First-principles data

- Bi4Sb2Te9, freestanding sheet: DFT (LDA) electron affinity 4.73 eV
- Ga2SeTe (space group P3m1), freestanding sheet, thickness of 4 layers: PBE+D3(BJ) electron affinity 4.05 eV
- beta-HgS (space group F-43m), (110) surface, thickness t = 10.4 Å: PW91 electron affinity 4.81 eV
- B2FeNi (space group P21/m), (010) surface, thickness t = 7.5 Å: DFT-PBEsol (remark: doubtful) electron affinity 5.29 eV
- alpha-quartz SiO2 (space group P3221), (0001) surface, 7.3 Å film: HSE06@PBE electron affinity 4.34 eV [experiment: SiO2 (amorphous): electron affinity 0.9 eV (298 K)]
- Mg3ZnCd2Te6 (space group Cm), (010) surface, 20.4 Å film: HSE06@PBE electron affinity 3.56 eV
- GeO4Zr, thin (001)-oriented layer, around 10 angstroms thick, outermost oxygen swapped out for sulfur: PBE0@PBE electron affinity 3.91 eV
- Al2SeTe, freestanding sheet: HSE06+D3(BJ) (remark: doubtful) electron affinity 3.44 eV
- HfO4Zr (space group I-4m2), (100) surface, thickness t = 6.0 Å: DFT-PBEsol electron affinity 2.84 eV
- NbO4Y (space group P21), (100) surface, thickness t = 15.3 Å: DFT-PBEsol electron affinity 4.24 eV
- AlB2N3 (space group I-4m2), (100) surface, thickness t = 4.1 Å: WC electron affinity 5.31 eV
- chalcopyrite MgSiN2 (space group I-42d), (110) surface, 9.8 Å film: PBE+D3(BJ) electron affinity 2.65 eV